Calculated properties

formula; space group; case; theory; remark; result
amorphous In-Ga-O with In:Ga = 1:2; -; "O atom (of a hydroxyl; neighbours Ga at 1.91 Å (which has 4 O), Ga at 2.27 Å (6 O), In at 2.59 Å (6 O); H at 0.994 Å; 0.99 Å from the defect) at an O vacancy holding two H (charge +2; as one H on metal and a hydroxyl; the missing O was bonded to 2 In and 1 Ga; nearest metals Ga at 1.9 Å, In at 2.3 Å, In at 2.4 Å, In at 3.4 Å and Ga at 3.5 Å)"; HSE06 ΔSCF on r2SCAN geometries; "a learned potential made the glass; includes a lasting rearrangement of the glass; without the cell's charged background, about 0.2 eV higher per unit of positive charge"; core-level O 1s binding-energy shift (relative to its element's mean in the defect-free film) 1.09 eV
diffusion of the interstitial C along the Σ5 (310)[001] symmetric tilt grain boundary in fluorite CoSi2; -; -; RPBE; "not checked against measurements; the defect's lowest form includes an antisite, and might come apart; some host atoms leave their sites in the lowest form"; "migration barrier in the easiest direction minus the bulk's 0.29 eV; migration barrier in the easiest direction minus the bulk's, plus the segregation energy -0.92 eV"
Ir-on-Ir(100) thermal ALD with a CpIr(ethylene)2 half-cycle followed by the H2 half-cycle; -; doses: 10 Pa for 2 s then 100 Pa for 10 s, with 5 s purges; a mean-field microkinetic model on optB88-vdW//rev-vdW-DF2 (worse than guessing on published processes); "this model missed its lab check; the model has no sink for the precursor's carbon, so any that stays limits growth; no sign that the precursor is stable"; highest temperature of the ALD window (scanned from 50 to 400 °C) 400 °C
4H-silicon carbide; -; complex formed by a carbon self-interstitial and substitutional scandium on the silicon site, Si site with quasi-cubic stacking, spin magnetic moments of 1 μB in the 0 charge state and 0 μB in the -1 charge state, with the -1 state in a metastable atomic configuration; r2SCAN + one-dimensional multiphonon theory with HSE06 coupling; "from an extrapolated curve; other routes probably dominate; such values missed their lab check badly, and real capture can be far faster"; direct multiphonon capture cross-section at 300 K (hole capture at charge -1) 1.1e-18 cm²
amorphous In-Zn oxide (In:Zn = 1:1); -; O atom (of those within 4 Å) whose 1s level changes most at an O vacancy (charge 0); LAK on r2SCAN geometries; "such values missed their lab check; a learned potential made the glass; some sites may ionize in a larger cell; some sites aren't minima in HSE06; some sites include a lasting rearrangement of the glass"; "size of the quadrupole coupling C_Q of ¹⁷O (mean over 25 sites) 2.35 MHz; size of the quadrupole coupling C_Q of ¹⁷O (lowest of 25 sites) 1.08 MHz; size of the quadrupole coupling C_Q of ¹⁷O (highest of 25 sites) 4.80 MHz; scatter (1σ) of the size of the quadrupole coupling C_Q of ¹⁷O (over 25 sites) 0.78 MHz; size of the quadrupole coupling C_Q of ¹⁷O (mean over the 10 sites where it's bonded to 2 In and 2 Zn) 2.46 MHz; size of the quadrupole coupling C_Q of ¹⁷O (mean over the 3 sites where it's bonded to 3 In and 1 Zn) 1.57 MHz"
Ni(Me-amd)2 adsorbed on Al-terminated NiAl(100); -; Me-amd: N,N'-dimethylacetamidinate; rev-vdW-DF2; "this method missed its lab check on binding energies; some starts fell apart, so it may be short-lived"; "harmonic free energy of adsorption at 10 Pa (200 °C) -4.43 eV; harmonic free energy of adsorption at 10 Pa (300 °C) -4.04 eV; harmonic free energy of adsorption at 10 Pa (400 °C) -3.65 eV"
HfZrO4; Pc; F on O's site next to Ti on Hf's site, polar orthorhombic phase, Hf and Zr in alternate (001) planes, charge -1, spin 1, on the O site with 2 Hf and 1 Zr at a mean 2.11 Å, about C1 symmetry, nucleus: F with 1 Ti at 2.19 Å, 1 Hf at 2.23 Å, 1 Zr at 2.24 Å and 1 O at 2.47 Å, part of the defect, 2.19 Å from the atom with the most spin; r2SCAN on HSE06 geometries; -; net spin on the atom (in its Voronoi cell) 0.032 electrons
wurtzite InN; P63mc; Mo on In's site, charge +3, no free-carrier scattering, 1e20 defects/cm³; PBEsol (partly with r2SCAN force constants) + T-matrix and Boltzmann transport; "the same calculation in r2SCAN missed its lab check on dopants that give free carriers; the defect's scattering is probably a little low; the change in the bonds probably reaches beyond the atoms calculated; from a small supercell, whose images affect the defect strongly; the host's gap nearly or wholly closes in this functional"; "lattice thermal conductivity at 300 K (perpendicular to c) 50.1 W/(m K); lattice thermal conductivity at 300 K (along c) 50.7 W/(m K)"